When La8Bi4SbTe3 (R-3m) is calculated with r2SCAN+rVV10, the states at the Fermi level is 0.43 per eV per atom.
When Cu2GeSeS2 (Imm2) is calculated with DFT (r2SCAN), the states at the Fermi level is 0.015 per eV per atom.
We ran DFT (r2SCAN) on ZrRh2Cu (Fm-3m) and found that its states at the Fermi level is 0.79 per eV per atom.
When Ti6GaSb2 (P-62m) is calculated with DFT (r2SCAN), the states at the Fermi level is 0.47 per eV per atom.
When MnCo (R-3m) is calculated with DFT (r2SCAN), the states at the Fermi level is 0.77 per eV per atom.
We ran DFT (r2SCAN) on Sc3Ni3Zn8 (Immm) and found that its states at the Fermi level is 0.53 per eV per atom.
We ran DFT (r2SCAN) on Sc2NiSn2 (C2/m) and found that its states at the Fermi level is 0.77 per eV per atom.
We ran DFT (r2SCAN) on CrFe3 (Fm-3m) and found that its states at the Fermi level is 0.76 per eV per atom.
When Ca4IrO6 (R-3c) is calculated with DFT (r2SCAN), the states at the Fermi level is 0.074 per eV per atom.
When Ca3RhZn2 (Pnma) is calculated with DFT (r2SCAN), the states at the Fermi level is 0.52 per eV per atom.
When Ca2Mg3Ir2 (C2/m) is calculated with DFT (r2SCAN), the states at the Fermi level is 0.40 per eV per atom.
We ran DFT (r2SCAN) on CaZrIr4Si4 (P4/mmm) and found that its states at the Fermi level is 0.21 per eV per atom.
We ran DFT (r2SCAN) on MgFe2B6 (Immm) and found that its states at the Fermi level is 0.12 per eV per atom.
When MgGa8 (I4/mmm) is calculated with DFT (r2SCAN), the states at the Fermi level is 0.35 per eV per atom.
When TmNi2Al3 (P6/mmm) is calculated with DFT (r2SCAN), the states at the Fermi level is 0.35 per eV per atom.
When Ba2Pd4GeAs3 (P-4m2) is calculated with DFT (r2SCAN), the states at the Fermi level is 0.56 per eV per atom.
We ran DFT (r2SCAN) on ScHfNi2Sn2 (P3m1) and found that its states at the Fermi level is 0.65 per eV per atom.
We ran DFT (r2SCAN) on MgPdSn2 (Cmcm) and found that its states at the Fermi level is 0.33 per eV per atom.
We ran DFT (r2SCAN) on AmPt6B2 (P6/mmm) and found that its states at the Fermi level is 0.57 per eV per atom.
When fluorite-type AuIn2 is calculated with DFT (r2SCAN), the states at the Fermi level is 0.33 per eV per atom.
We ran r2SCAN+rVV10 on Sc6BiSb2Te3 (C2/m) and found that its states at the Fermi level is 0.52 per eV per atom.
We ran DFT (r2SCAN) on CaScCu2Ga2 (P-3m1) and found that its states at the Fermi level is 0.38 per eV per atom.
We ran DFT (r2SCAN) on Ni2Si (P-62m) and found that its states at the Fermi level is 0.30 per eV per atom.
We ran DFT (r2SCAN) on CaTiPt2Ga2 (P-3m1) and found that its states at the Fermi level is 0.53 per eV per atom.
We ran r2SCAN+rVV10 on Ni2VTeSe2 (P21/m) and found that its states at the Fermi level is 0.47 per eV per atom.
We ran DFT (r2SCAN) on SrCa5Pd6 (Immm) and found that its states at the Fermi level is 0.35 per eV per atom.
We ran DFT (r2SCAN) on CaTi2Rh2 (I4/mmm) and found that its states at the Fermi level is 0.86 per eV per atom.
When Ti3Fe4Ge2Si2 (Immm) is calculated with DFT (r2SCAN), the states at the Fermi level is 0.35 per eV per atom.
We ran DFT (r2SCAN) on Sc4Sb3 (I-43d) and found that its states at the Fermi level is 0.34 per eV per atom.
We ran DFT (r2SCAN) on Ni21Ge2B6 (Fm-3m) and found that its states at the Fermi level is 0.56 per eV per atom.
We ran DFT (r2SCAN) on Ni2RhB (Cmcm) and found that its states at the Fermi level is 0.84 per eV per atom.
When YIn2 (Imma) is calculated with DFT (r2SCAN), the states at the Fermi level is 0.58 per eV per atom.